Computed values

| Crystal | Space group | Functional | Result |
|---|---|---|---|
| monoclinic Li2PbThSe4 | P2/m | r²SCAN+rVV10 | average Bader charge of Li 0.91 e; average Bader charge of Pb 0.94 e; average Bader charge of Th 2.22 e; average Bader charge of Se -1.24 e |
| trigonal manganese pyroantimonate (Mn2Sb2O7) | P3_121 | r²SCAN+U | average Bader charge of Mn 1.57 e; average Bader charge of Sb 3.12 e; average Bader charge of O -1.34 e |
| orthorhombic ScCoIr | Imma | r²SCAN | average Bader charge of Sc 1.60 e; average Bader charge of Co -0.12 e; average Bader charge of Ir -1.48 e |
| Re2Te3Se | P-1 | r²SCAN+rVV10 | average Bader charge of Re 0.39 e; average Bader charge of Te -0.12 e; average Bader charge of Se -0.43 e |
| cubic Pd2AuIn | Fm-3m | r²SCAN | average Bader charge of Pd -0.25 e; average Bader charge of Au -0.32 e; average Bader charge of In 0.82 e |
| orthorhombic Mo3Rh4 | Immm | r²SCAN | average Bader charge of Mo 0.74 e; average Bader charge of Rh -0.56 e |
| tetragonal Sc2Pt2Au | P4/mbm | r²SCAN | average Bader charge of Sc 1.71 e; average Bader charge of Pt -1.39 e; average Bader charge of Au -0.64 e |
| monoclinic Er2Mo2C3 | C2/m | r²SCAN | average Bader charge of Er 1.65 e; average Bader charge of Mo 0.89 e; average Bader charge of C -1.69 e |
| monoclinic LiTi2O4 | P2/m | r²SCAN+U | average Bader charge of Li 0.91 e; average Bader charge of Ti 2.20 e; average Bader charge of O -1.33 e |
| TbNi9In2 | P4/mbm | r²SCAN | average Bader charge of Tb 1.62 e; average Bader charge of Ni -0.27 e; average Bader charge of In 0.40 e |
| hexagonal MgFe3Ru3P4 | P-6m2 | r²SCAN | average Bader charge of Mg 1.66 e; average Bader charge of Fe 0.60 e; average Bader charge of Ru -0.28 e; average Bader charge of P -0.65 e |
| monoclinic metatelluric acid (H2TeO4) | P2_1/c | r²SCAN+rVV10 | average Bader charge of H 0.65 e; average Bader charge of Te 3.52 e; average Bader charge of O -1.20 e |
| hexagonal LuNiPb | P-62m | r²SCAN | average Bader charge of Lu 1.56 e; average Bader charge of Ni -0.92 e; average Bader charge of Pb -0.63 e |
| rhombohedral Sr2ZnRhO6 | R-3 | r²SCAN | average Bader charge of Sr 1.64 e; average Bader charge of Zn 1.44 e; average Bader charge of Rh 1.97 e; average Bader charge of O -1.11 e |
| tetragonal Cs2NbI4Br2 | I4/mmm | r²SCAN+rVV10 | average Bader charge of Cs 0.83 e; average Bader charge of Nb 1.79 e; average Bader charge of I -0.58 e; average Bader charge of Br -0.58 e |
| monoclinic PtPoBr2 | P2_1/m | r²SCAN+rVV10 | average Bader charge of Pt -0.24 e; average Bader charge of Po 1.02 e; average Bader charge of Br -0.39 e |
| tetragonal CoGaCrO4 | P4_122 | r²SCAN+U | average Bader charge of Co 1.37 e; average Bader charge of Ga 1.98 e; average Bader charge of Cr 1.86 e; average Bader charge of O -1.30 e |
| orthorhombic NaMgCo2F8 | Cmmm | r²SCAN+U | average Bader charge of Na 0.90 e; average Bader charge of Mg 1.80 e; average Bader charge of Co 1.80 e; average Bader charge of F -0.79 e |
| cubic Ti6PdPt | Pm-3 | r²SCAN | average Bader charge of Ti 0.85 e; average Bader charge of Pd -2.34 e; average Bader charge of Pt -2.79 e |
| trigonal NaLiPbF6 | P-31c | r²SCAN | average Bader charge of Na 0.92 e; average Bader charge of Li 0.92 e; average Bader charge of Pb 2.49 e; average Bader charge of F -0.72 e |
| FeGa2S4 | P-3m1 | r²SCAN+rVV10 | average Bader charge of Fe 1.18 e; average Bader charge of Ga 1.28 e; average Bader charge of S -0.94 e |
| KCu2TeCl8 | P-1 | r²SCAN+U+rVV10 | average Bader charge of K 0.88 e; average Bader charge of Cu 0.82 e; average Bader charge of Te 1.83 e; average Bader charge of Cl -0.54 e |
| monoclinic AuNb4P2S20 | C2/c | r²SCAN+rVV10 | average Bader charge of Au 0.17 e; average Bader charge of Nb 1.78 e; average Bader charge of P 1.65 e; average Bader charge of S -0.53 e |
| orthorhombic Fr2LiTaSe4 | Fddd | r²SCAN+rVV10 | average Bader charge of Fr 0.83 e; average Bader charge of Li 0.87 e; average Bader charge of Ta 1.81 e; average Bader charge of Se -1.08 e |
| tetragonal Pd12P5 | I4/m | r²SCAN | average Bader charge of Pd 0.00 e; average Bader charge of P 0.01 e |
| orthorhombic BaSrLa4O8 | Pmc2_1 | r²SCAN | average Bader charge of Ba 1.52 e; average Bader charge of Sr 1.58 e; average Bader charge of La 2.06 e; average Bader charge of O -1.42 e |
| triclinic RbNaCuBr4 | P-1 | r²SCAN+U+rVV10 | average Bader charge of Rb 0.86 e; average Bader charge of Na 0.87 e; average Bader charge of Cu 0.74 e; average Bader charge of Br -0.62 e |
| MgAg8Sn2 | C2/m | r²SCAN | average Bader charge of Mg 1.57 e; average Bader charge of Ag -0.24 e; average Bader charge of Sn 0.19 e |
| orthorhombic Zr6Co5Cu | Immm | r²SCAN | average Bader charge of Zr 1.34 e; average Bader charge of Co -1.37 e; average Bader charge of Cu -1.23 e |
| tetragonal VCu4Au5 | P4/mmm | r²SCAN | average Bader charge of V 1.11 e; average Bader charge of Cu 0.35 e; average Bader charge of Au -0.50 e |
| Na2Tl2OsO6 | C2/m | r²SCAN | average Bader charge of Na 0.89 e; average Bader charge of Tl 0.85 e; average Bader charge of Os 2.84 e; average Bader charge of O -1.05 e |
| monoclinic Pd8Sn2P | C2/m | r²SCAN | average Bader charge of Pd -0.22 e; average Bader charge of Sn 0.81 e; average Bader charge of P 0.11 e |